First-principles data

| compound | space group | system | theory | remark | result |
|---|---|---|---|---|---|
| gas-phase protolysis Ir(EtCp)(CO)2 + HCOOH → Ir(HCOO)(CO)2 + EtCpH | - | EtCpH: 1-ethylcyclopentadiene | PW6B95-D3(BJ)//ωB97X-D3(BJ) | the same calculation in ωB97M-V missed its lab check on activation energies; part of the path wasn't followed, so the barrier may be higher | activation enthalpy at 298 K (from separated reactants, singlet path) 97.1 kJ/mol |
| bare (111)-oriented silver surface | - | ordered monolayer of the phosphonic acid C6H7O3P (R-PO(OH)2 → RPO3H* + ½ H2, R = phenyl), 4.63 molecules/nm², 2 per cell | rev-vdW-DF2 | this kind of calculation missed its lab check | monolayer thickness (from the uncoated surface's top atom to the molecules', not counting H) 7.3 Å |
| amorphous In-Ga-O with In:Ga = 3:1 | - | In atom (bonded to 6 O; 3.56 Å from the defect) at interstitial H (charge -1; as H on metal; nearest metals In at 1.8 Å, In at 2.3 Å, Ga at 2.4 Å, Ga at 2.6 Å and Ga at 2.9 Å) | HSE06 on r2SCAN geometries | such values missed their lab check, which had only other elements; a learned potential made the glass; it may ionize in a larger cell; usually not the lowest form at this charge | quadrupole coupling C_Q of ¹¹⁵In 164 MHz |
| ordered Hf0.5Zr0.5O2 | Pc, #7 | defect pair of a Sr-for-Hf substitution and a Sr-for-Hf substitution, polar orthorhombic phase, Hf and Zr in alternate (001) planes, charge -1, spin 1/2, about C1 symmetry, nucleus: Zr with 7 O at 2.02 to 2.29 Å, 3.99 Å from the atom with the most spin | DD-PBE0 on HSE06 geometries | this charge is never the stable one | quadrupole coupling eQVzz/h of ⁹¹Zr 23.4 MHz; net spin on the atom (in its Voronoi cell) 0.010 electrons |
| a-HfO2 (6.7 OH/nm²) | - | band of the bend of OH bonded to two Hf (mixed with the antisymmetric Hf-O stretch of O bonded to two Hf; the 4th highest in wavenumber of 6 such; 5 modes per cell) at the reacting site before the step O-H* + O-HfCl3* → (O)2HfCl2* + HCl (earlier: HfCl4 binds at O-H and loses Cl as HCl), slab model with a cell area of 1.2 nm² | r2SCAN+rVV10 | not checked against measurements; one small patch, and a learned potential made the glass | infrared intensity (per cell, field normal to the surface) 130 km/mol |
| CH3O adsorbed on Ru(0001) precovered with 1.3 hfac per nm² | - | 1.59 nm² cell, hfac: hexafluoroacetylacetonate | rev-vdW-DF2 | this method missed its lab check on clean surfaces | formation energy (against CH4(g), H2O(g) and H2(g)) 0.14 eV |
| otherwise clean InN(10-10) | - | reaction CH3* + H* → CH4(g) (recombinative desorption) at two bonded surface atoms (In-CH3 and N-H), 1.61 nm² cell | transition-state theory on RPBE//r2SCAN+rVV10 | r2SCAN+rVV10 missed its lab check on barriers | log10 of the rate constant of crossing the barrier in s⁻¹ (400 °C) -3.6; log10 of the rate constant of crossing the barrier in s⁻¹ (550 °C) -0.6; log10 of the rate constant of crossing the barrier in s⁻¹ (700 °C) 1.5 |
| tin interstitial in amorphous Si4O5N2 | - | lowest-energy site per supercell, averaged over supercells | r2SCAN+rVV10 on r2SCAN geometries | not checked against measurements; a learned potential made the glass; charge or spin leaves the guest in some cells | transition level above valence band (+2/+1) 1.63 eV; transition level above valence band (+1/0) 2.12 eV |
| a-In–Ga–Zn–O with cation ratio In:Ga:Zn = 1:2:1 | - | O atom (bonded to 2 Ga and 1 Zn; to 1 In, 2 Ga and 1 Zn without the defect; 2.85 Å from the defect) at interstitial H (charge +1; as a hydroxyl; nearest metals Ga at 2.3 Å, Ga at 2.4 Å, In at 2.8 Å, Ga at 2.9 Å and In at 3.0 Å) | DFT-r2SCAN | such values missed their lab check; a learned potential made the glass; includes a lasting rearrangement of the glass | quadrupole coupling C_Q of ¹⁷O 5.05 MHz; field-gradient asymmetry η 0.37 |
| aqueous conversion of [Fe(C5H7O2)2(H2O)2]⁺ (octahedral, sextet, ligand bound by 4 carbonyl O) to [Fe(C5H7O2)2(H2O)]⁺ (trigonal bipyramidal, sextet, ligand bound by 4 carbonyl O) | - | balanced by liquid water; ligand, in any protonation state: acetylacetonate | LC-ωPBE-D3(BJ)/SMD//B3LYP-D4 with no outer waters | not checked against measurements | standard Gibbs energy change at 25 °C 18.1 kJ/mol |
| freestanding ZrO2 membrane with (111) faces and 6 cation layers, derived from the polar oIII polymorph (Pca2_1) | - | polar axis c, with 1 × (OH⁻ added on the positive face and H⁺ added on the negative face), doped with 2 N for O and 1 O vacancy per 46 Å² cell, dopants in the outermost cation layer at the polarization's negative face | one-shot HSE06 on r2SCAN+rVV10 orbitals and geometries | not checked against measurements; includes a lasting rearrangement of the host; sensitive to the arrangement of H; the k-mesh can miss a band edge | ionisation energy (polarization's positive face) 6.79 eV; ionisation energy (polarization's negative face) 6.58 eV; electron affinity (polarization's positive face) 2.03 eV; electron affinity (polarization's negative face) 1.82 eV; calculated band gap (counting any surface states) 4.8 eV |
| wurtzite GaN | P63mc | B on Ga's site next to Ca on Ga's site, charge -1, atom: B with 3 N at 1.46 to 1.56 Å, part of the defect | PBEsol ΔSCF on r2SCAN geometries | such values missed their lab check, which had only other elements | core-level B 1s binding-energy shift (relative to B on Ga's site at charge 0) -0.80 eV |
| reaction Hf(N(CH3)2)2(NH2)(Cp)* → Hf(N(CH3)2)2(Cp)* + NH2* on Hf/N-terminated HfN(100) | - | - | harmonic transition-state theory on optB88-vdW//rev-vdW-DF2 | the same calculation in rev-vdW-DF2 missed its lab check on barriers | log10 of the forward rate constant in s⁻¹ (200 °C) 4.3; log10 of the forward rate constant in s⁻¹ (300 °C) 5.9; log10 of the forward rate constant in s⁻¹ (400 °C) 7.0; log10 of the backward rate constant in s⁻¹ (300 °C, per site at unit coverages) 6.9 |
| SiH3N(CH3)2* → N(CH3)2* + SiH3* step on Si-terminated C54 TiSi2(111) at an F pre-coverage of 13.2 nm⁻² | - | periodic surface cell of 1.36 square nanometres | optB88-vdW//rev-vdW-DF2 | the same calculation in rev-vdW-DF2 missed its lab check on clean surfaces' barriers; the layer has a lower arrangement that the search missed; the barrier may be too high, as the path starts above the reactants' lowest state; the surface itself rearranges; counts from the reactant's rearranged layer; the top may be too high, as its layer is in a higher form than the reactant's; the search may have missed a lower arrangement of the layer; may include a further rebuilding of the surface; the layer is metastable; any barrier to entering the layer is left out | energy of the transition state relative to the gas-phase reactant -0.06 eV |
| beryllium-doped AlSb (F-43m) with a dopant concentration of 5.4×10²⁰ atoms/cm³ (3.12% of the aluminum replaced) | - | neutral dopants in a periodic supercell, lattice constants fixed at the undoped r2SCAN+rVV10 values, without SOC | DFT-r2SCAN | the same calculation in HSE06 missed its lab check | calculated change in the band gap on doping (between the host-like band edges) -0.018 eV |
| In vacancy near the interface of Al2O3 on In-terminated InP(001) | - | 9.4 Å into the InP from interface 2, the lower cation-terminated (001) face of InP against Al2O3, at a site bonded to 4 P | DFT-HSE06 | one site in one model; the defect moves or rebonds away from this site | net spin moment (charge state +1) 0.00 μB; shortest distance across the vacancy, P-P (charge state +1) 2.26 Å |
| amorphous InGaZnO4 with 6.9 OH per nm² | - | band of the symmetric Si-C stretch of CH3 bonded to Si (one mode per cell) at the reacting site after the step O-H* + SiMe3(NMe2) → O-SiMe3* + HNMe2, 1.2 nm² cell | rev-vdW-DF2 | not checked against measurements; one small patch, and a learned potential made the glass; the product may have lower forms | infrared intensity (per cell, field normal to the surface) 1.9 km/mol |
| 4H-carborundum | P6_3mc, #186 | defect pair of a Si-on-C antisite and a Mg-for-Si substitution, on the quasi-cubic site of C and the quasi-cubic site of Si, net spin 1 μB at charge -1 and 0 μB at charge -2 | HISS | the pair isn't bound at some charges; such values missed their lab check | vertical emission energy if radiative (electron capture at charge -1) 0.59 eV; vertical photoionization energy (electron release from charge -2) 1.33 eV; vertical emission energy if radiative (hole capture at charge -2) 2.35 eV; vertical photoionization energy (hole release from charge -1) 3.09 eV |
| clean Si(001)-(2×1) surface | - | band of the rock of SiH3 bonded to Si (2 modes per cell) at the reacting site after the step SiH4(g) → SiH3* + H* (at the two atoms of one dimer (bare Si and bare Si)), slab model with a cell area of 2.4 nm² | r2SCAN+rVV10 | not checked against measurements; the product may have lower forms | infrared intensity (per cell, field normal to the surface) 1.2 km/mol |
| amorphous In-Ga-Zn oxide (In:Ga:Zn = 2:1:1) | - | O atom (bonded to 4 In; 3.30 Å from the defect) at an O vacancy (charge +2; the missing O was bonded to 2 In and 1 Ga; nearest metals In at 2.0 Å, In at 2.3 Å, Ga at 2.5 Å, In at 3.1 Å and In at 3.4 Å) | DFT-r2SCAN | not checked against measurements; a learned potential made the glass; includes a lasting rearrangement of the glass; without the cell's charged background, about 0.2 eV higher per unit of positive charge; with the core hole its sign may differ | initial-state O 1s binding-energy shift (relative to its element's mean in the defect-free film) 0.00 eV; initial-state O 1s binding-energy shift (relative to the same atom without the defect) 0.16 eV |
| rutile SnO2(110), initially bare, after 14.0 H per nm² were adsorbed | - | in-plane supercell area: 1.29 nm2 | r2SCAN+rVV10 | a rebuilt layer, which a real surface needn't reach; electrons probably enter the slab's conduction band, so it's sensitive to the cell and method; sensitive to the slab's thickness | mean Bader charge before the modification (surface O bonded to 1 H of the added atoms) -1.24 e; mean Bader charge after the modification (surface O bonded to 1 H of the added atoms) -1.29 e; mean length of the intact back bonds to Sn before the modification (surface O bonded to 1 H of the added atoms) 2.015 Å; mean length of the intact back bonds to Sn after the modification (surface O bonded to 1 H of the added atoms) 2.177 Å |
| sublimation 1/2 Ti2(C7H17N2O)2(OiPr)6(s) → TiC16H38N2O4(g) (C7H17N2O has SMILES CN(C)CC([O-])CN(C)C) | - | ordered C2/c representation of a disordered molecular crystal, 4-formula-unit primitive cell, hypothetically packed as in the analogous Zr compound | r2SCAN-D4//rev-vdW-DF2 | the same calculation in rev-vdW-DF2 missed its lab check on differences between like compounds; the molecule's bonding changes as it leaves the crystal | static sublimation energy (no vibrations) 92.6 kJ/mol; sublimation enthalpy at 298 K (estimated as the static energy minus 2RT) 87.7 kJ/mol |
| (110) surface of ZnF2 with one extra ZnF2 unit | - | ligand transfer F* + Sn(acac)2 → acac* + SnF(acac), which hands acac to the added Zn atom (originally bonded to 5 F), in-plane supercell area: 1.65 nm2 | HSE06-D3(BJ)//r2SCAN+rVV10 | r2SCAN+rVV10 missed its lab check on barriers; a higher saddle may lie on the way; a lower path may exist; a more strongly bound state lies off this path; the saddle covers only a later part of the step | overall barrier (largest rise from any state to a later one, desorption included) 0.90 eV |
| intermediate of the gas-phase ligand exchange Ir(acac)3 + BH3 → IrH(acac)2 + BH2OC(CH3)(CHC(CH3)(O)) | - | singlet, with both the old and the new bonds; acac: acetylacetonate | r2SCAN-D4//ωB97X-D3(BJ) | not checked against measurements | enthalpy at 298 K relative to the separated reactants -93.6 kJ/mol |
| Ir(111)-(2×2)-O (fcc hollow, 1/4 ML) | - | band of the symmetric C-H stretch of CH2 bonded to C and Ir (one mode per cell) at the reacting site after the step Pt(MeCp)Me3 → C9H15Pt* + H* (Pt(MeCp)Me3 dissociates at a C-H bond of the ring's methyl), slab model with a cell area of 1.0 nm² | DFT-PBEsol | not checked against measurements; the product may have lower forms | infrared intensity (per cell, field normal to the surface) 0.2 km/mol |
| p(2×2)-reconstructed Ge(100) slab (initially adsorbate-free, tilted dimers) with O added at a surface density of 0.8 nm⁻² | - | recoil ejection of O from the surface, topmost O, bonded to 2 Ge atoms of the slab, initial velocity along the outward normal, 1.28 nm² supercell, T = 0 K | DFT-r2SCAN | - | mean length of its O-Ge bonds to the surface (before the kick) 1.81 Å; Bader charge of the kicked O (before the kick) -1.17 e |
| α-AlF3(01-12) with one extra AlF3 formula unit | - | reaction Al(tfac)* + 2 F* → AlF2(tfac)(g) (tfac = trifluoroacetylacetonate) at the added Al atom (originally bonded to 5 F), in-plane supercell area: 1.92 nm2 | r2SCAN+rVV10 | not checked against measurements; a state may be metastable | desorption energy of the etch product 3.03 eV |
| gaseous CrO(NH2NH)(OH)Cl2 | - | - | ωB97X-D3(BJ) | spin-contaminated; hybrids probably favor this open-shell state too much | dipole moment 7.43 D |
| gas-phase protolysis Si(CH3)3(N(CH3)2) + CH3C(O)OH → Si(CH3)3(OC(CH3)(O)) + HN(CH3)2 | - | - | PBE0-D3(BJ)//ωB97X-D3(BJ) | - | reaction enthalpy at 298 K -46.2 kJ/mol |
| Al on the Ti sublattice at the Σ5 symmetric tilt grain boundary with (310) boundary plane and [001] tilt axis in rock-salt TiN | - | solute swapped for a Ti atom 3.3 Å from the plane of the boundary, one per 0.57 nm² of boundary area | DFT-r2SCAN | not checked against measurements | segregation energy from a substitutional site in bulk TiN (negative if bound) 0.33 eV |
| amorphous In-Zn oxide (In:Zn = 1:2) | - | mean spectrum of 8 random O atoms, defect-free, quenched sample 7, 1 eV broadening, energy scale calibrated to ZnO's measured peak | LAK with a full core hole on r2SCAN geometries | not checked against measurements; a learned potential made the glass | peak cross-section of the O K-edge absorption (1st of 2 peaks) 0.91 Mb; peak cross-section of the O K-edge absorption (2nd of 2 peaks) 0.76 Mb |
| CoF2(110) | - | reaction Co(CH3)* + F* → Co vacancy + CoF(CH3)(g) at a top Co atom (originally bonded to 5 F), 1.25 nm² cell | RPBE//r2SCAN+rVV10 | not checked against measurements; its electronic state is in doubt | desorption energy of the etch product 1.22 eV |